Mn6InGaC2 [Fm-3m], 1 + 1 superlattice by GGA-PBEsol => volume 11 Å³/atom
ScBiSe2Te, two-dimensional (2D) nanosheet, two layers, turned 180°, Te over a deeper Se by DFT-LDA (remark: doubtful) => electron affinity 4.0 eV
TaCo2Al [P4/mmm] by PET-OMat-S (machine-learned potential) => formation energy -0.4 eV/atom
NaLiAs2Se4 [Cm], 1 + 1 superlattice by GGA-PBEsol => mean distance from Li to its 6 nearest neighbours 2.771 Å, mean distance from Na to its 6 nearest neighbours 2.889 Å
ScInAlGaO6 [R3], 2 + 2 superlattice by GGA-PBE => formation energy -2.4 eV/atom
CoIr [P-3m1], 3 + 3 superlattice by GGA-PBE => resistivity times mean free path, ρλ (mean over directions) 5.549 10⁻¹⁶ Ω m², resistivity times mean free path, ρλ (in the basal plane) 4.709 10⁻¹⁶ Ω m², resistivity times mean free path, ρλ (along c) 8.628 10⁻¹⁶ Ω m²
ZrSnSe2S2 [Pm], 1 + 1 superlattice by PBE+D3(BJ) => density of states within about 0.4 eV of the Fermi level 0.180 states/eV per atom
MoSeTe, two-dimensional (2D) nanosheet, two layers, parallel, Se over a hollow by HSE => computed band gap 1.1 eV
SnSe2, two-dimensional (2D) nanosheet, two layers, parallel, Se over Sn by r2SCAN+D3(BJ) => electron affinity 5.4 eV
TaS2, sheet, two layers, parallel, S over S by GGA-PBEsol => density of states within about 0.2 eV of the Fermi level 0.746 states/eV per atom
HfSTe, sheet, two layers, turned 180°, S over Hf by DFT-LDA => density of states within about 0.2 eV of the Fermi level 0.342 states/eV per atom
PdAuBi8 [C222] by GGA-PBEsol => computed band gap 0.0 eV
CdHgSeTe [R3m] by GGA-PBE => volume 33 Å³/atom
PtS2, two-dimensional (2D) nanosheet, two layers, parallel, S over Pt by PBE+D3(BJ) => electron affinity 4.7 eV
SnBiSbTe4, two-dimensional (2D) nanosheet, two layers, turned 180°, Te over Te by HSEsol => computed smallest direct gap 0.957 eV
AlGaPAs [P-4m2], 2 + 2 superlattice by GGA-PBEsol => hole mass (harmonic mean over directions) 0.216 m_e